r²SCAN+SOC predicts that Sc<sub>4</sub>TiN<sub>4</sub> [I4/m] has a density of states within about 0.4 eV of the Fermi level of 0.427 states/eV per atom.
DFT-r2SCAN gives MgLaRhSi<sub>2</sub> (1 0 0) [I-4m2] (8.2 Å film) a density of states within about 0.2 eV of the Fermi level of 0.614 states/eV per atom.
DFT-PBEsol gives a neutral Cr vacancy in CrNiN2 [I-42d] (32-atom cell) a mean outward shift of the defect site's first shell of neighbours of 0.160 Å and a largest shift of a host atom of 0.180 Å.
PET-MAD-S 1.6 (machine-learned potential) predicts that Y<sub>2</sub>AuCuSi<sub>2</sub> [P-6m2] (remark: without LO-TO splitting) has a top optical phonon of 350 cm⁻¹.
DFT-PBEsol predicts that the (11-20) surface of Zr2BTe [P63/mmc] (7.2 Å film) has a work function of 3.75 eV.
r²SCANh gives Al<sub>3</sub>B<sub>2</sub>P<sub>5</sub> [R3m] a calculated widest gap near the Fermi level of 1.728 eV and a calculated gap between filled and empty levels of 1.728 eV.
DFT-PBEsol gives the (11-20) surface of Mn3N [P-6m2] (7.7 Å film) (remark: doubtful) a net moment of 0.50 μB per atom.
DFT-r2SCAN gives lead incorporated on the gold sublattice in AcAuAsH [P3m1] (1 in 8) (remark: doubtful) a substitution energy of 2.56 eV.
DFT-PBEsol predicts that a (11-20) film of AgCu2 (about 8 Å thick ({211} on the underlying cubic axes), with Al for the outermost Ag) has a calculated band gap of 0.00 eV.
DFT-PBEsol predicts that K<sub>2</sub>BeGeCl<sub>6</sub> [R3] (remark: doubtful) has a lattice constant c of 20.73 Å.
BEEF-vdW predicts that Nb<sub>2</sub>VWC<sub>3</sub> [R3m] has a density of states within about 0.2 eV of the Fermi level of 0.347 states/eV per atom.
DFT-PBEsol gives copper incorporated on the mercury sublattice in Cd<sub>2</sub>HgS<sub>3</sub> [P1] (1 in 6) (remark: doubtful) a net spin moment of the cell of 0.338 μB and a largest spin moment on one atom of 0.104 μB.